compound  symmetry  theory  remark  energy of mixing from Cr3Co5 and Mo3Co5 in the Cmmm structure [meV/atom]
Cr₂MoCo₅  Cmmm, orthorhombic  optB88-vdW  doubtful: it includes the strain energy of another functional's geometry  -22.57